Calculated properties

amorphous InGaZnO4 with 6.9 OH per nm², C atom (in C5H8InO3; bonded to 3 H and C; one of 2 alike) of the adsorbed product of the step O-In(acac)2* + H2O → O-In(OH)(acac)* + Hacac (earlier: In(acac)3 binds at O-H and loses acac as Hacac), coverage 0.86 per nm² | PBEsol ΔSCF on r²SCAN+rVV10 geometries (remark: not checked against measurements; one small patch, and a learned potential made the glass; the surface is metastable, as it has a lower form; the product may have lower forms) | core-level C 1s binding-energy shift (relative to C bonded to 3 H and C in gaseous In(acac)3): -1.20 eV